DFT results

Within PW91, PbAl2ZrO6 (P4/mmm) (on the lattice of BaAl2ZrO6) is found to have a hole effective mass (harmonic mean over directions) of 2.033 m₀.
Measurements on unstrained YN (Fm-3m) find a band gap of 1.5 eV. YN (Fm-3m) (on the lattice of InN) was studied in PW91, where its calculated energy band gap equals 0.00 eV.
Within DFT-PBE, a sheet of Mo3S4Te2 (+1.6% uniaxial strain along a shortest lattice vector, other dimensions held) (remark: doubtful) is found to have an ionization energy of 4.78 eV.
Ge3Si (P-4m2) ((100) in-plane biaxial strain of -3%, no out-of-plane cell relaxation) was studied in DFT (LDA), where its strain energy Es equals 25.76 meV atom⁻¹ and its mean biaxial stress (tension positive) equals -6.907 GPa.